## TaIrSi in Pnma, (010) face, 7.6 Å thin film
r2SCAN results
average DOS within approximately ±0.2 eV of the Fermi level: 0.582 states/eV per atom